crystal & symmetry & case & theory & calculated gap between the highest occupied and lowest unoccupied levels [eV] \\
\hline
CaV$_{2}$O$_{5}$ & P2$_{1}$/m, No. 11 & point defect $\mathrm{Se_{O}}$ (next to 3 V), 1/20 substitution & r²SCAN & 0.986 \\